Calculated properties

[r²SCAN+SOC] RuAsTe (P2_1/c, no. 14), n-type carriers (remark: The undoped crystal's own electrons and holes change the coefficient by 10 μV/K or more up to 10¹⁸ per cm³ at 900 K, and the second set's often at heavier doping and lower temperature too. Those values hang on the gap, and on giving electrons and holes the same relaxation time. r2SCAN usually makes a gap too narrow. HSE06 gives these bands a gap of 1.60 eV): Seebeck coefficient at 900 K and a carrier concentration of 1e+18 cm⁻³ = -571 μV/K, Seebeck coefficient at 900 K and a carrier concentration of 1e+19 cm⁻³ = -528 μV/K, Seebeck coefficient at 900 K and a carrier concentration of 1e+20 cm⁻³ = -334 μV/K, Seebeck coefficient at 900 K and a carrier concentration of 1e+21 cm⁻³ = -154 μV/K
[DFT-r2SCAN] stannite-type GaZn2CuSe4, at 600 K: median phonon mean free path for heat conduction = 64 nm, median group velocity of heat-carrying phonons = 2.3 km s⁻¹, median phonon lifetime (heat-carrying modes) = 26 ps
[DFT-r2SCAN] Sr2Pd2Al (Fdd2): energy below which phonons contribute half of the electrical resistivity at 77 K = 9.9 meV
[DFT-r2SCAN] Sr4Ru4O11 (Pm): mean atomic volume = 13 Å³/atom
[r²SCAN+rVV10] ZnSr2SbP (P2_1/m, no. 11), at 600 K: κ-weighted median phonon group velocity for transport along the most conductive direction = 1.6 km s⁻¹, median τph (heat carriers, highest-κ direction) = 3.9 ps
[r²SCAN+U] RhCoSr2O6 (C2/m, no. 12) (remark: without LO-TO splitting): maximum zone-center phonon frequency (no LO-TO splitting) = 708 cm⁻¹
[DFT-r2SCAN] Ti11Se4 (C2/m): average on-site force constant of Ti = 134 N/m, average on-site force constant of Se = 183 N/m
[DFT-r2SCAN] AgCuAl2S4 (I-42m): mean atomic volume = 20 Å³/atom
[DFT-r2SCAN] calcium zirconium borate (R-3, no. 148), at 300 K: lattice thermal conductivity along the a axis within a single 100 nm grain = 5.8 W/(m K), κL ∥ b (within one 100 nm grain) = 5.8 W/(m K), κL ∥ c (within one 100 nm grain) = 3.5 W/(m K)
[DFT-r2SCAN] MgBaGe (P4/nmm, no. 129): thermal pressure coefficient along the a axis at room temperature = 1.9 MPa/K, thermal pressure slope ∂Pth/∂T along b at room temperature = 1.9 MPa/K, thermal pressure coefficient along the c axis at room temperature = 1.5 MPa/K
[r²SCAN+U] MnOF (C2/m, no. 12): F a-axis RMS displacement at 298 K = 0.089 angstrom, rms vibrational amplitude of F in the b direction at 298 K = 0.110 angstrom, rms vibrational amplitude of fluorine in the c direction at 298 K = 0.088 angstrom
[DFT-r2SCAN] PdHf2Sb3 (P-4m2, no. 115): unscreened plasma frequency = 4.0 eV, rms electron speed at EF = 0.54 ×10⁶ m/s, logarithmic average phonon frequency ω_log = 11 meV, coupling-weighted RMS phonon energy = 13 meV, λ⟨ω²⟩ = 93 meV², λ-weighted median phonon energy = 11 meV
[DFT-r2SCAN] GaZr4C3 (P6_3/mmc, no. 194): pressure coefficient of the highest-frequency mode = 3.8 cm-1/GPa, Grüneisen constant of the highest-frequency vibration = 1.01, lowest mode gamma of vibrations at 50 cm-1 or higher = 1.0, incompressibility = 168 GPa
[r²SCAN+rVV10] cesium triiodide (Pnma, no. 62): 1D u_rms(Cs) at 0 K = 0.055 angstrom, 1D u_rms(I) at 0 K = 0.053 angstrom
[HSE06+SOC] Sn2Pt2NbY (Pmn2_1, no. 31): undoped thermopower S at 600 K with relaxation time inversely proportional to the DOS = -119 μV/K, undoped thermopower S at 900 K with relaxation time inversely proportional to the DOS = -42 μV/K
[HSE06+SOC] InScF6 (R-3, no. 148), n-type carriers: maximum S²σ/τ at room temperature = 3.4 ×10¹⁰ W/(m K² s), maximum S²σ/τ at 600 K = 13 ×10¹⁰ W/(m K² s), maximum S²σ/τ at 900 K = 25 ×10¹⁰ W/(m K² s)
[DFT-r2SCAN] In2Ga4O9 (P-3c1): energy above hull (E_hull) = 51 meV/atom, crystal binding energy relative to isolated atoms = 4.74 eV atom⁻¹, ρ = 6.80 g cm⁻³
[DFT-r2SCAN] GaCuTeS (I2_12_12_1, no. 24), at 300 K: lattice thermal conductivity along the a axis within a single 100 nm grain = 2.8 W/(m K), κL ∥ b (within one 100 nm grain) = 3.0 W/(m K), κL ∥ c (within one 100 nm grain) = 2.4 W/(m K)
[HSE06+SOC] Ba2LaSbO6 (C2/m), electrons: maximum S²σ/τ at room temperature = 8.2 ×10¹⁰ W/(m K² s), maximum S²σ/τ at 600 K = 26 ×10¹⁰ W/(m K² s), maximum S²σ/τ at 900 K = 45 ×10¹⁰ W/(m K² s)
[DFT-r2SCAN] CuScZrS4 (Imma) (remark: may be too low, without LO-TO splitting): largest phonon frequency in the Brillouin zone = 388 cm⁻¹
[r²SCAN+U] manganese metavanadate (C2/c, no. 15), at 600 K: κL along a = 1.4 W/(m K), b-axis lattice thermal conductivity = 1.4 W/(m K), κL along c = 2.1 W/(m K)
[DFT-r2SCAN] Al5CuSe8 (C2, no. 5): stiffness coefficient c44 = 37.6 GPa, stiffness coefficient c55 = 17.0 GPa, stiffness coefficient c66 = 38.0 GPa, stiffness coefficient c15 = 0.4 GPa, stiffness coefficient c25 = 0.0 GPa, stiffness coefficient c35 = -0.2 GPa
[r²SCAN+SOC] chalcopyrite BeSnAs2 (I-42d), electrons (remark: The undoped crystal's own electrons and holes change the coefficient by 10 μV/K or more up to 10¹⁸ per cm³ at 900 K, and the second set's often at heavier doping and lower temperature too. Those values hang on the gap, and on giving electrons and holes the same relaxation time. r2SCAN usually makes a gap too narrow. HSE06 gives these bands a gap of 1.22 eV): Seebeck coefficient at 600 K and a carrier concentration of 1e+18 cm⁻³ = -553 μV/K, Seebeck coefficient at 600 K and a carrier concentration of 1e+19 cm⁻³ = -358 μV/K, Seebeck coefficient at 600 K and a carrier concentration of 1e+20 cm⁻³ = -186 μV/K, Seebeck coefficient at 600 K and a carrier concentration of 1e+21 cm⁻³ = -96 μV/K
[DFT-r2SCAN] Na3ThP3O11 (P-1, no. 2): frequency of the most intense IR-active phonon = 900 cm⁻¹, maximum IR mode intensity = 1628 km/mol, ΣI_IR = 12222 km/mol, max. polar LO freq. = 1234 cm⁻¹